{"compound": "stack of orthorhombic Hf0.5Zr0.5O2 between W(001) electrodes", "system": "interface index 2", "method": "hybrid DFT (HSE06)", "remark": "one small model of the interface; this method failed its lab check on electron barriers", "hole Schottky barrier height at the metal/oxide interface [eV]": 3.98}
{"compound": "a stack of amorphous HfO2 between TiN(001) electrodes", "system": "interface 2", "method": "DFT (PBEsol)", "remark": "one small model of the interface; the same calculation in HSE06 failed its lab check on electron barriers", "hole Schottky barrier height at the metal/oxide interface [eV]": 3.23}
{"compound": "symmetric W(110)/a-Al₂O₃/W(110) capacitor structure", "system": "interface index 2", "method": "DFT (PBEsol)", "remark": "one small model of the interface; the same calculation in HSE06 failed its lab check on electron barriers", "hole Schottky barrier height at the metal/oxide interface [eV]": 2.88}
{"compound": "stack of monoclinic HfO2(001) between Ti3AlC(001) electrodes", "system": "interface index 1", "method": "DFT (PBEsol)", "remark": "one small model of the interface; the same calculation in HSE06 failed its lab check on electron barriers", "hole Schottky barrier height at the metal/oxide interface [eV]": 3.56}
{"compound": "O-enriched W(110)/a-HfO₂/W(110) stack (+6.2 O/nm²)", "system": "interface index 2", "method": "DFT (PBEsol)", "remark": "one small model of the interface; the same calculation in HSE06 failed its lab check on electron barriers", "hole Schottky barrier height at the metal/oxide interface [eV]": 3.10}
{"compound": "MIM capacitor stack with an amorphous Al₂O₃ dielectric and TiN(001) electrodes", "system": "interface index 1", "method": "hybrid DFT (HSE06)", "remark": "one small model of the interface; this method failed its lab check on electron barriers", "hole Schottky barrier height at the metal/oxide interface [eV]": 4.95}
{"compound": "O-enriched W(110)/a-SiO₂/W(110) stack (+1.8 O/nm²)", "system": "interface index 1", "method": "DFT (r2SCAN)", "remark": "one small model of the interface; the same calculation in HSE06 failed its lab check on electron barriers", "hole Schottky barrier height at the metal/oxide interface [eV]": 3.85}
{"compound": "symmetric Pt(111)/a-ZrO₂/Pt(111) capacitor structure", "system": "interface index 2", "method": "hybrid DFT (HSE06)", "remark": "one small model of the interface; run without spin; this method failed its lab check on electron barriers", "hole Schottky barrier height at the metal/oxide interface [eV]": 1.92}